Relaxed structures from a DFT study of O on Si's site at the single Shockley stacking fault (3,1) on (0001) in SiC (P63mc); 4H polytype

They can include metastable forms, forms that only their symmetry keeps from distorting, and reference structures, such as a clean host or a free molecule. Many lattices were held, and may come from another functional. Learned potentials proposed many of the starting structures, and made any amorphous part.

A periodic cell with the fault and a point defect at one site (144 C, 1 O and 143 Si atoms), relaxed in r2SCAN:
288
Lattice="9.2277 -5.3276 0 0 10.6552 0 -1.538 -0.8879 30.2142" pbc="T T T"
Si 4.629 -2.653 0.002
Si 7.707 -2.651 0.008
Si 3.108 0.01 -0.002
Si 6.17 0.015 -0.001
Si 1.562 2.688 -0.002
Si 7.711 2.681 0.007
Si 0.016 5.336 0.002
Si 3.098 5.337 -0.001
Si 6.177 5.338 0.007
Si 1.558 8 0.008
Si 0.063 0.037 0.066
C 3.258 -0.097 1.827
C 1.544 2.871 1.827
C 4.631 -2.671 1.895
C 7.694 -2.653 1.902
C 6.177 0.014 1.891
C 4.633 2.676 1.887
C 7.705 2.684 1.899
C 0.002 5.347 1.895
C 3.1 5.344 1.891
C 6.176 5.332 1.9
C 1.549 7.991 1.902
C 0.039 0.024 2.038
Si 3.084 -1.784 2.521
Si 6.153 -1.763 2.516
Si 4.626 0.903 2.51
Si 7.7 0.903 2.519
Si -0.004 3.564 2.521
Si 3.094 3.556 2.509
Si 6.163 3.559 2.518
Si 1.548 6.211 2.516
Si 4.631 6.218 2.519
Si 7.683 -4.413 2.552
Si 0.019 8.861 2.552
O 1.281 0.741 2.742
C 1.43 0.826 4.333
C 7.651 -4.441 4.424
C 3.063 -1.788 4.405
C 6.135 -1.78 4.405
C 4.597 0.881 4.391
C 7.673 0.881 4.407
C -0.018 3.548 4.405
C 3.061 3.543 4.391
C 6.14 3.546 4.405
C 1.526 6.204 4.405
C 4.598 6.206 4.407
C -0.021 8.848 4.424
Si 6.122 -3.553 5.044
Si 1.512 -0.931 5.028
Si 4.596 -0.894 5.028
Si 7.67 -0.893 5.035
Si -0.05 1.776 5.028
Si 3.034 1.753 4.953
Si 6.133 1.771 5.033
Si 1.523 4.429 5.028
Si 4.599 4.427 5.033
Si 7.671 4.43 5.042
Si -0.017 7.08 5.044
Si 3.061 7.091 5.035
C 6.131 -3.559 6.934
C 1.52 -0.897 6.92
C 4.597 -0.897 6.922
C 7.672 -0.897 6.928
C -0.018 1.766 6.92
C 3.036 1.754 6.876
C 6.131 1.767 6.925
C 1.521 4.431 6.922
C 4.595 4.427 6.925
C 7.672 4.43 6.931
C -0.017 7.09 6.934
C 3.059 7.094 6.928
Si 3.061 -1.785 7.547
Si 1.516 0.876 7.541
Si 4.586 0.879 7.531
Si -0.016 3.544 7.547
Si 3.054 3.534 7.531
Si 7.67 -4.448 7.551
Si 6.134 -1.783 7.552
Si 7.67 0.878 7.552
Si 6.133 3.542 7.551
Si 1.522 6.205 7.552
Si 4.595 6.204 7.553
Si -0.018 8.868 7.551
C 7.676 -4.447 9.437
C 3.061 -1.784 9.435
C 6.136 -1.783 9.438
C 1.523 0.879 9.43
C 4.593 0.882 9.425
C 7.673 0.88 9.438
C -0.015 3.543 9.435
C 3.06 3.537 9.425
C 6.137 3.543 9.437
C 1.524 6.205 9.438
C 4.599 6.205 9.438
C -0.013 8.871 9.437
Si 4.599 -2.672 10.068
Si 7.675 -2.671 10.068
Si -0.014 -0.008 10.067
Si 3.061 -0.007 10.064
Si 6.134 -0.006 10.064
Si 1.524 2.654 10.064
Si 4.598 2.655 10.063
Si 7.676 2.656 10.068
Si -0.015 5.319 10.068
Si 3.062 5.315 10.064
Si 6.138 5.319 10.069
Si 1.525 7.982 10.068
C 4.603 -2.67 11.961
C 7.679 -2.67 11.961
C -0.01 -0.006 11.961
C 3.065 -0.006 11.959
C 6.139 -0.005 11.959
C 1.527 2.657 11.959
C 4.603 2.657 11.959
C 7.68 2.658 11.961
C -0.011 5.321 11.961
C 3.065 5.319 11.959
C 6.142 5.322 11.962
C 1.528 7.985 11.961
Si 7.68 -4.445 12.586
Si 3.066 -1.781 12.585
Si 6.141 -1.781 12.585
Si 1.528 0.882 12.585
Si 4.603 0.883 12.585
Si 7.679 0.882 12.585
Si -0.01 3.546 12.586
Si 3.066 3.545 12.585
Si 6.142 3.546 12.585
Si 1.528 6.209 12.585
Si 4.603 6.209 12.585
Si -0.009 8.874 12.586
C 7.684 -4.443 14.474
C 3.07 -1.779 14.474
C 6.146 -1.78 14.473
C 1.532 0.884 14.473
C 4.608 0.884 14.473
C 7.683 0.884 14.473
C -0.006 3.548 14.474
C 3.07 3.548 14.473
C 6.145 3.548 14.473
C 1.532 6.211 14.473
C 4.608 6.211 14.473
C -0.006 8.875 14.474
Si 6.146 -3.555 15.1
Si 1.533 -0.891 15.101
Si 4.609 -0.891 15.1
Si 7.684 -0.892 15.1
Si -0.005 1.772 15.101
Si 3.071 1.772 15.1
Si 6.146 1.772 15.1
Si 1.533 4.436 15.1
Si 4.608 4.436 15.1
Si 7.684 4.436 15.1
Si -0.005 7.1 15.1
Si 3.071 7.1 15.1
C 6.15 -3.553 16.988
C 1.537 -0.889 16.989
C 4.612 -0.889 16.989
C 7.688 -0.889 16.988
C -0.002 1.774 16.989
C 3.075 1.775 16.989
C 6.15 1.774 16.989
C 1.536 4.438 16.989
C 4.612 4.438 16.989
C 7.688 4.438 16.988
C -0.002 7.102 16.989
C 3.074 7.102 16.989
Si 4.613 -2.665 17.62
Si 7.689 -2.665 17.62
Si -0.001 -0.001 17.62
Si 3.075 -0.001 17.62
Si 6.151 -0.001 17.62
Si 1.537 2.663 17.62
Si 4.613 2.663 17.62
Si 7.689 2.663 17.62
Si -0.001 5.327 17.62
Si 3.075 5.327 17.62
Si 6.151 5.327 17.62
Si 1.537 7.99 17.62
C 4.617 -2.662 19.514
C 7.693 -2.662 19.513
C 0.003 0.002 19.513
C 3.08 0.002 19.514
C 6.156 0.002 19.513
C 1.542 2.666 19.514
C 4.618 2.666 19.513
C 7.694 2.666 19.513
C 0.004 5.329 19.514
C 3.08 5.329 19.513
C 6.155 5.329 19.513
C 1.541 7.993 19.513
Si 6.156 -3.55 20.144
Si 1.542 -0.886 20.144
Si 4.619 -0.886 20.144
Si 7.694 -0.886 20.144
Si 0.004 1.778 20.144
Si 3.08 1.778 20.144
Si 6.156 1.778 20.144
Si 1.542 4.442 20.144
Si 4.618 4.442 20.144
Si 7.694 4.442 20.144
Si 0.004 7.106 20.144
Si 3.08 7.106 20.144
C 6.161 -3.547 22.037
C 1.547 -0.883 22.037
C 4.623 -0.883 22.038
C 7.699 -0.883 22.037
C 0.009 1.781 22.037
C 3.085 1.781 22.037
C 6.161 1.781 22.037
C 1.547 4.445 22.038
C 4.623 4.445 22.037
C 7.698 4.444 22.037
C 0.008 7.109 22.038
C 3.084 7.109 22.037
Si 4.623 -2.659 22.663
Si 7.699 -2.659 22.663
Si 0.009 0.005 22.662
Si 3.085 0.005 22.662
Si 6.162 0.006 22.663
Si 1.547 2.669 22.662
Si 4.624 2.67 22.662
Si 7.699 2.669 22.664
Si 0.009 5.333 22.663
Si 3.086 5.334 22.663
Si 6.161 5.333 22.663
Si 1.547 7.997 22.663
C 0.012 0.007 24.549
C 3.089 0.008 24.549
C 1.551 2.672 24.549
C 4.629 2.672 24.55
C 4.627 -2.657 24.551
C 7.702 -2.657 24.55
C 6.167 0.009 24.55
C 7.703 2.673 24.552
C 0.012 5.336 24.551
C 3.091 5.336 24.55
C 6.166 5.335 24.552
C 1.55 7.999 24.55
Si 7.704 -4.432 25.183
Si 3.09 -1.769 25.181
Si 6.165 -1.767 25.181
Si 1.551 0.895 25.18
Si 4.628 0.897 25.18
Si 7.704 0.899 25.186
Si 0.013 3.56 25.181
Si 3.091 3.56 25.179
Si 6.167 3.561 25.186
Si 1.552 6.222 25.181
Si 4.631 6.222 25.186
Si 0.013 8.888 25.183
C 7.708 -4.43 27.079
C 3.092 -1.767 27.073
C 6.167 -1.763 27.073
C 1.554 0.898 27.072
C 4.633 0.9 27.071
C 7.708 0.906 27.084
C 0.016 3.562 27.073
C 3.096 3.562 27.071
C 6.172 3.563 27.083
C 1.557 6.222 27.073
C 4.638 6.223 27.084
C 0.017 8.891 27.079
Si 4.631 -2.653 27.701
Si 7.703 -2.652 27.696
Si 0.018 0.011 27.701
Si 3.095 0.012 27.692
Si 6.169 0.014 27.7
Si 1.558 2.675 27.692
Si 4.632 2.675 27.699
Si 7.71 2.684 27.717
Si 0.018 5.337 27.701
Si 3.096 5.336 27.699
Si 6.179 5.335 27.717
Si 1.555 7.998 27.696
C 4.631 -2.651 29.588
C 7.7 -2.652 29.576
C 0.033 0.019 29.603
C 3.101 0.017 29.572
C 6.172 0.017 29.586
C 1.565 2.678 29.572
C 4.637 2.678 29.587
C 7.715 2.695 29.619
C 0.019 5.337 29.588
C 3.101 5.338 29.585
C 6.19 5.334 29.619
C 1.553 7.996 29.576
Si 3.095 1.788 30.208

A periodic cell with the fault and a point defect at one site (144 C, 1 O and 143 Si atoms), relaxed in r2SCAN:
288
Lattice="9.2277 -5.3276 0 0 10.6552 0 -1.538 -0.8879 30.2142" pbc="T T T"
Si 4.62 -2.666 0.002
Si 7.715 -2.677 0.011
Si 3.085 -0.01 0.008
Si 6.162 0.002 0.002
Si 1.521 2.658 0.01
Si 4.607 2.661 0.002
Si 7.675 2.677 0.014
Si 0 5.334 0.004
Si 3.068 5.335 0.003
Si 6.142 5.313 0.009
Si 1.545 8.014 0.014
C 4.614 -2.665 1.896
C 7.691 -2.665 1.896
C 3.085 -0.003 1.894
C 6.155 -0.002 1.895
C 1.539 2.665 1.895
C 4.614 2.662 1.895
C 7.686 2.661 1.899
C 0 5.326 1.896
C 3.073 5.328 1.895
C 6.143 5.324 1.895
C 1.54 7.99 1.899
C -0.001 -0.017 2.045
Si 7.681 -4.442 2.5
Si 3.078 -1.775 2.523
Si 6.153 -1.778 2.518
Si 1.546 0.886 2.496
Si 4.618 0.887 2.519
Si 7.69 0.884 2.521
Si 0.001 3.548 2.522
Si 3.076 3.551 2.518
Si 6.15 3.551 2.524
Si 1.537 6.212 2.52
Si 4.61 6.215 2.52
Si -0.001 8.861 2.527
C 7.686 -4.442 4.405
C 3.076 -1.778 4.408
C 6.151 -1.778 4.405
C 1.541 0.886 4.403
C 4.616 0.886 4.406
C 7.69 0.884 4.408
C 0 3.549 4.407
C 3.077 3.55 4.405
C 6.151 3.549 4.409
C 1.538 6.212 4.408
C 4.612 6.214 4.407
C 0 8.867 4.419
Si 6.149 -3.554 5.037
Si 1.537 -0.89 5.036
Si 4.614 -0.89 5.037
Si 7.689 -0.892 5.038
Si 0 1.771 5.032
Si 3.078 1.774 5.036
Si 6.152 1.773 5.039
Si 1.538 4.436 5.037
Si 4.613 4.438 5.038
Si 7.69 4.437 5.037
Si 0 7.095 5.044
Si 3.075 7.101 5.038
C 6.151 -3.554 6.931
C 1.538 -0.89 6.93
C 4.614 -0.89 6.931
C 7.689 -0.891 6.931
C 0 1.773 6.928
C 3.076 1.774 6.93
C 6.152 1.774 6.932
C 1.538 4.437 6.931
C 4.614 4.438 6.931
C 7.689 4.438 6.931
C 0 7.099 6.936
C 3.075 7.102 6.932
Si 7.69 -4.442 7.553
Si 3.076 -1.777 7.554
Si 6.151 -1.778 7.554
Si 1.538 0.886 7.553
Si 4.614 0.886 7.554
Si 7.689 0.885 7.556
Si 0 3.549 7.553
Si 3.076 3.55 7.554
Si 6.152 3.55 7.554
Si 1.538 6.212 7.556
Si 4.613 6.214 7.555
Si 0 8.877 7.554
C 7.69 -4.441 9.441
C 3.076 -1.777 9.442
C 6.152 -1.777 9.442
C 1.538 0.887 9.441
C 4.614 0.887 9.442
C 7.689 0.886 9.443
C 0 3.55 9.441
C 3.076 3.55 9.442
C 6.152 3.551 9.442
C 1.538 6.214 9.443
C 4.614 6.214 9.442
C 0 8.878 9.442
Si 4.614 -2.665 10.072
Si 7.69 -2.665 10.072
Si 0 -0.001 10.072
Si 3.076 -0.001 10.072
Si 6.152 -0.001 10.073
Si 1.538 2.662 10.072
Si 4.614 2.663 10.072
Si 7.69 2.663 10.072
Si 0 5.326 10.072
Si 3.076 5.326 10.073
Si 6.152 5.327 10.072
Si 1.538 7.99 10.072
C 4.614 -2.664 11.966
C 7.69 -2.664 11.965
C 0 0 11.966
C 3.076 -0.001 11.966
C 6.152 0 11.966
C 1.538 2.663 11.966
C 4.614 2.663 11.966
C 7.69 2.663 11.966
C 0 5.327 11.966
C 3.076 5.327 11.966
C 6.152 5.327 11.966
C 1.538 7.991 11.966
Si 7.69 -4.44 12.589
Si 3.076 -1.776 12.589
Si 6.152 -1.776 12.589
Si 1.538 0.888 12.589
Si 4.614 0.888 12.589
Si 7.69 0.888 12.589
Si 0 3.551 12.589
Si 3.076 3.551 12.589
Si 6.152 3.551 12.589
Si 1.538 6.215 12.589
Si 4.614 6.215 12.589
Si 0 8.879 12.589
C 7.69 -4.439 14.477
C 3.076 -1.775 14.477
C 6.152 -1.775 14.477
C 1.538 0.889 14.477
C 4.614 0.889 14.477
C 7.69 0.889 14.477
C 0.001 3.552 14.477
C 3.076 3.552 14.477
C 6.152 3.552 14.477
C 1.538 6.216 14.477
C 4.614 6.216 14.477
C 0.001 8.88 14.477
Si 6.152 -3.551 15.102
Si 1.538 -0.887 15.102
Si 4.614 -0.887 15.102
Si 7.69 -0.887 15.102
Si 0 1.777 15.102
Si 3.076 1.777 15.102
Si 6.152 1.777 15.102
Si 1.538 4.441 15.102
Si 4.614 4.44 15.102
Si 7.69 4.44 15.102
Si 0 7.104 15.102
Si 3.076 7.104 15.102
C 6.152 -3.55 16.99
C 1.539 -0.886 16.99
C 4.614 -0.886 16.991
C 7.69 -0.886 16.99
C 0 1.778 16.99
C 3.076 1.778 16.99
C 6.152 1.777 16.991
C 1.538 4.441 16.99
C 4.614 4.441 16.991
C 7.691 4.441 16.99
C 0 7.105 16.991
C 3.077 7.105 16.99
Si 4.615 -2.662 17.62
Si 7.69 -2.662 17.62
Si 0.001 0.002 17.62
Si 3.076 0.002 17.62
Si 6.152 0.002 17.62
Si 1.538 2.666 17.62
Si 4.614 2.666 17.62
Si 7.69 2.666 17.62
Si 0.001 5.329 17.62
Si 3.076 5.329 17.62
Si 6.153 5.329 17.62
Si 1.539 7.993 17.62
C 4.615 -2.661 19.513
C 7.691 -2.661 19.513
C 0.001 0.003 19.513
C 3.077 0.003 19.513
C 6.153 0.003 19.513
C 1.539 2.667 19.513
C 4.615 2.667 19.513
C 7.691 2.666 19.514
C 0.001 5.33 19.513
C 3.077 5.331 19.513
C 6.153 5.331 19.513
C 1.539 7.994 19.513
Si 6.153 -3.549 20.142
Si 1.539 -0.885 20.142
Si 4.615 -0.885 20.142
Si 7.691 -0.885 20.142
Si 0.001 1.779 20.142
Si 3.077 1.779 20.142
Si 6.153 1.779 20.142
Si 1.539 4.443 20.142
Si 4.615 4.443 20.142
Si 7.691 4.443 20.142
Si 0.001 7.106 20.142
Si 3.077 7.107 20.142
C 6.153 -3.547 22.035
C 1.54 -0.884 22.035
C 4.616 -0.884 22.035
C 7.691 -0.883 22.036
C 0.001 1.78 22.035
C 3.077 1.78 22.035
C 6.153 1.78 22.035
C 1.538 4.444 22.035
C 4.615 4.444 22.035
C 7.691 4.444 22.035
C 0.001 7.108 22.036
C 3.078 7.108 22.035
Si 4.616 -2.659 22.659
Si 7.691 -2.659 22.659
Si 0.002 0.004 22.658
Si 3.078 0.004 22.659
Si 6.153 0.005 22.66
Si 1.539 2.669 22.659
Si 4.614 2.668 22.659
Si 7.691 2.668 22.658
Si 0.001 5.332 22.661
Si 3.076 5.332 22.659
Si 6.153 5.332 22.658
Si 1.54 7.996 22.659
C 4.616 -2.658 24.546
C 7.691 -2.658 24.547
C 0.002 0.006 24.545
C 3.079 0.004 24.545
C 6.154 0.006 24.549
C 1.539 2.67 24.546
C 4.614 2.668 24.546
C 7.691 2.669 24.545
C 0 5.334 24.549
C 3.076 5.332 24.546
C 6.153 5.333 24.544
C 1.54 7.996 24.547
Si 7.691 -4.434 25.175
Si 3.078 -1.771 25.179
Si 6.154 -1.77 25.179
Si 1.542 0.894 25.174
Si 4.615 0.893 25.179
Si 7.691 0.896 25.18
Si 0.001 3.557 25.18
Si 3.077 3.557 25.178
Si 6.152 3.556 25.172
Si 1.539 6.221 25.179
Si 4.613 6.221 25.174
Si 0.002 8.885 25.174
C 7.691 -4.435 27.067
C 3.078 -1.772 27.073
C 6.154 -1.769 27.074
C 1.544 0.896 27.063
C 4.615 0.892 27.072
C 7.69 0.901 27.08
C 0 3.559 27.074
C 3.076 3.557 27.073
C 6.15 3.555 27.065
C 1.539 6.22 27.073
C 4.612 6.222 27.065
C 0.002 8.884 27.068
Si 4.618 -2.661 27.697
Si 7.691 -2.66 27.697
Si -0.002 0.002 27.684
Si 3.077 0.004 27.697
Si 6.153 0.008 27.698
Si 1.537 2.668 27.697
Si 4.612 2.667 27.696
Si 7.689 2.685 27.683
Si 0 5.337 27.698
Si 3.078 5.332 27.697
Si 6.159 5.326 27.68
Si 1.54 7.996 27.697
C 0.125 0.055 29.53
C 6.047 5.36 29.533
C 4.624 -2.668 29.585
C 7.691 -2.658 29.584
C 3.087 -0.001 29.584
C 6.16 0.014 29.585
C 1.532 2.669 29.585
C 4.606 2.661 29.584
C 7.678 2.718 29.592
C -0.01 5.348 29.586
C 3.069 5.328 29.584
C 1.544 7.992 29.585
O 7.663 4.149 30.084

A periodic cell with the fault and a point defect at one site (144 C, 1 O and 143 Si atoms), relaxed in r2SCAN:
288
Lattice="9.2277 -5.3276 0 0 10.6552 0 -1.538 -0.8879 30.2142" pbc="T T T"
Si 7.685 -2.667 -0.001
Si 3.071 -0.003 -0.001
Si 6.146 -0.003 -0.001
Si 9.222 -0.003 -0.001
Si 1.533 2.66 -0.001
Si 4.608 2.66 -0.001
Si 7.684 2.661 -0.002
Si 3.071 5.324 -0.001
Si 6.147 5.324 -0.002
Si 9.223 5.324 -0.001
Si 1.533 7.988 -0.001
Si 4.609 7.988 -0.001
C 4.614 -2.665 1.893
C 7.69 -2.664 1.893
C 0 -0.001 1.893
C 3.076 -0.001 1.893
C 6.151 -0.001 1.893
C 1.538 2.663 1.893
C 4.614 2.663 1.893
C 7.689 2.663 1.893
C 0 5.327 1.893
C 3.076 5.327 1.893
C 6.152 5.327 1.893
C 1.538 7.991 1.893
Si 7.69 -4.44 2.517
Si 3.076 -1.776 2.518
Si 6.152 -1.776 2.518
Si 1.539 0.888 2.518
Si 4.614 0.888 2.518
Si 7.69 0.888 2.517
Si 0.001 3.552 2.518
Si 3.076 3.551 2.518
Si 6.152 3.552 2.517
Si 1.538 6.215 2.518
Si 4.614 6.215 2.517
Si 0.001 8.879 2.517
C 7.695 -4.438 4.405
C 3.081 -1.774 4.406
C 6.157 -1.774 4.406
C 1.543 0.89 4.406
C 4.619 0.89 4.406
C 7.695 0.89 4.405
C 0.005 3.554 4.406
C 3.081 3.554 4.405
C 6.157 3.554 4.405
C 1.543 6.218 4.406
C 4.619 6.218 4.405
C 0.005 8.881 4.405
Si 6.158 -3.549 5.037
Si 1.544 -0.885 5.037
Si 4.62 -0.885 5.037
Si 7.696 -0.885 5.037
Si 0.006 1.778 5.037
Si 3.082 1.779 5.037
Si 6.158 1.779 5.037
Si 1.544 4.442 5.037
Si 4.62 4.442 5.037
Si 7.696 4.442 5.037
Si 0.006 7.106 5.037
Si 3.082 7.106 5.037
C 6.162 -3.547 6.931
C 1.548 -0.883 6.931
C 4.624 -0.882 6.932
C 7.7 -0.882 6.931
C 0.01 1.781 6.931
C 3.086 1.781 6.931
C 6.162 1.781 6.931
C 1.549 4.444 6.932
C 4.625 4.444 6.931
C 7.7 4.445 6.931
C 0.011 7.109 6.931
C 3.087 7.108 6.931
Si 7.701 -4.435 7.556
Si 3.087 -1.771 7.555
Si 6.163 -1.77 7.555
Si 1.548 0.893 7.555
Si 4.625 0.895 7.557
Si 7.701 0.894 7.555
Si 0.011 3.557 7.555
Si 3.088 3.557 7.557
Si 6.163 3.557 7.556
Si 1.55 6.221 7.555
Si 4.626 6.22 7.555
Si 0.011 8.885 7.555
C 7.705 -4.433 9.443
C 3.091 -1.768 9.443
C 6.168 -1.768 9.442
C 1.553 0.895 9.443
C 4.63 0.898 9.445
C 7.704 0.897 9.443
C 0.015 3.56 9.443
C 3.094 3.559 9.445
C 6.168 3.56 9.445
C 1.554 6.224 9.442
C 4.63 6.222 9.443
C 0.015 8.887 9.443
Si 4.631 -2.657 10.072
Si 7.706 -2.657 10.074
Si 0.016 0.008 10.075
Si 3.093 0.009 10.073
Si 6.168 0.008 10.075
Si 1.555 2.672 10.073
Si 4.634 2.674 10.082
Si 7.705 2.673 10.078
Si 0.016 5.337 10.072
Si 3.092 5.336 10.075
Si 6.169 5.335 10.078
Si 1.553 8 10.074
C 4.636 -2.657 11.963
C 7.71 -2.657 11.969
C 0.02 0.01 11.97
C 3.098 0.012 11.965
C 6.172 0.009 11.968
C 1.56 2.675 11.965
C 4.643 2.679 11.982
C 7.71 2.676 11.974
C 0.018 5.341 11.963
C 3.094 5.339 11.968
C 6.173 5.338 11.974
C 1.555 8.004 11.969
Si 7.711 -4.432 12.599
Si 3.099 -1.766 12.583
Si 6.172 -1.768 12.592
Si 1.56 0.899 12.588
Si 4.636 0.899 12.595
Si 7.709 0.898 12.593
Si 0.021 3.565 12.583
Si 3.098 3.564 12.595
Si 6.185 3.57 12.616
Si 1.556 6.228 12.592
Si 4.633 6.225 12.593
Si 0.018 8.892 12.599
C 7.715 -4.427 14.493
C 3.107 -1.768 14.464
C 6.174 -1.769 14.48
C 1.562 0.901 14.471
C 4.639 0.902 14.483
C 7.709 0.9 14.48
C 0.024 3.574 14.464
C 3.102 3.565 14.483
C 6.201 3.579 14.527
C 1.556 6.23 14.479
C 4.635 6.224 14.48
C 0.025 8.894 14.493
Si 6.17 -3.544 15.11
Si 1.562 -0.872 15.097
Si 4.635 -0.878 15.104
Si 7.71 -0.878 15.103
Si 0.027 1.788 15.098
Si 3.097 1.787 15.104
Si 6.177 1.79 15.116
Si 1.558 4.452 15.104
Si 4.64 4.453 15.116
Si 0.017 7.113 15.11
Si 3.096 7.114 15.103
Si 7.759 4.479 15.169
C 1.718 -0.983 16.922
C 0.009 1.978 16.922
C 6.155 -3.548 16.998
C 4.637 -0.879 16.991
C 7.692 -0.869 16.989
C 3.095 1.786 16.99
C 6.166 1.789 17.002
C 4.633 4.444 17.002
C 1.558 4.454 16.991
C 0.006 7.103 16.998
C 3.094 7.094 16.99
C 7.72 4.456 17.13
Si 4.615 -2.656 17.62
Si 7.684 -2.655 17.616
Si 3.084 0.016 17.617
Si 6.16 0.009 17.624
Si 1.557 2.662 17.618
Si 4.625 2.669 17.627
Si 0.008 5.324 17.62
Si 3.089 5.329 17.625
Si 1.544 7.98 17.616
Si 7.705 2.645 17.661
Si 6.144 5.349 17.661
O -0.27 -0.157 17.839
C -0.107 -0.063 19.446
C 4.596 -2.672 19.514
C 7.662 -2.666 19.504
C 3.054 -0.007 19.505
C 6.132 -0.011 19.517
C 1.522 2.647 19.505
C 7.668 2.632 19.539
C 4.6 2.655 19.52
C -0.015 5.314 19.514
C 3.057 5.315 19.517
C 6.114 5.323 19.539
C 1.523 7.967 19.504
Si 6.13 -3.555 20.15
Si 1.504 -0.91 20.078
Si 4.591 -0.899 20.139
Si 7.672 -0.896 20.141
Si -0.035 1.757 20.078
Si 3.057 1.764 20.139
Si 1.518 4.425 20.139
Si -0.013 7.085 20.15
Si 3.061 7.092 20.141
Si 6.128 1.754 20.153
Si 4.584 4.429 20.154
Si 7.625 4.401 20.162
C 6.131 -3.561 22.039
C 1.503 -0.894 21.995
C 4.591 -0.899 22.032
C 7.671 -0.9 22.034
C -0.022 1.748 21.995
C 3.058 1.765 22.03
C 6.13 1.761 22.043
C 1.517 4.425 22.033
C 4.591 4.428 22.043
C 7.663 4.424 22.043
C -0.018 7.089 22.039
C 3.056 7.093 22.034
Si 7.674 -2.679 22.647
Si -0.023 -0.014 22.646
Si 3.049 -0.011 22.643
Si 1.515 2.646 22.643
Si 1.517 7.985 22.647
Si 4.593 -2.673 22.66
Si 6.131 -0.015 22.661
Si 7.67 2.647 22.665
Si 4.593 2.651 22.663
Si -0.019 5.314 22.66
Si 3.053 5.316 22.661
Si 6.127 5.318 22.665
C 4.597 -2.673 24.546
C 7.678 -2.676 24.538
C -0.017 -0.01 24.537
C 3.055 -0.011 24.536
C 6.135 -0.012 24.547
C 1.518 2.652 24.536
C 4.596 2.653 24.548
C 7.673 2.653 24.549
C -0.016 5.318 24.546
C 3.058 5.319 24.547
C 6.134 5.318 24.549
C 1.522 7.987 24.538
Si 7.675 -4.449 25.174
Si 3.06 -1.784 25.174
Si 6.138 -1.787 25.174
Si 1.521 0.878 25.171
Si 4.595 0.876 25.174
Si 7.674 0.877 25.178
Si -0.015 3.542 25.174
Si 3.057 3.542 25.173
Si 6.135 3.542 25.179
Si 1.521 6.209 25.174
Si 4.597 6.207 25.178
Si -0.015 8.871 25.174
C 7.679 -4.447 27.068
C 3.064 -1.782 27.068
C 6.142 -1.784 27.069
C 1.526 0.881 27.067
C 4.601 0.88 27.068
C 7.678 0.881 27.071
C -0.011 3.545 27.068
C 3.062 3.545 27.068
C 6.14 3.545 27.071
C 1.526 6.211 27.069
C 4.602 6.209 27.071
C -0.011 8.873 27.068
Si 4.603 -2.67 27.693
Si 7.68 -2.671 27.694
Si -0.011 -0.006 27.693
Si 3.064 -0.007 27.693
Si 6.141 -0.007 27.693
Si 1.527 2.657 27.693
Si 4.602 2.657 27.693
Si 7.679 2.658 27.694
Si -0.011 5.321 27.693
Si 3.064 5.321 27.693
Si 6.141 5.321 27.694
Si 1.527 7.986 27.694
C 4.608 -2.668 29.581
C 7.684 -2.668 29.581
C -0.006 -0.004 29.581
C 3.069 -0.004 29.581
C 6.145 -0.004 29.581
C 1.532 2.66 29.581
C 4.607 2.66 29.581
C 7.684 2.66 29.582
C -0.006 5.324 29.581
C 3.069 5.324 29.581
C 6.146 5.324 29.582
C 1.532 7.988 29.581
